DFT results

DFT-LDA gives Na3TeF (space group Pm-3m) a softest optical mode frequency at q = 0 (negative if unstable) of 115.7 cm-1, a mean clamped-ion dielectric constant of 4.271, a direction-averaged n(0) of 2.067 and a birefringence (n_e − n_o) of 0.000.
DFT (PBEsol) predicts that ZnPdSrBa (space group R3m, No. 160) has a compression modulus of 22 GPa.
DFT (PBEsol) gives MgSr2NSb (space group P4/mmm, No. 123) a volume of 23.6 Å³ per atom.
DD-r2SCANH predicts that Sc2Bi2SrO7 (space group R32, No. 155) has a calculated electronic band gap of 5.81 eV.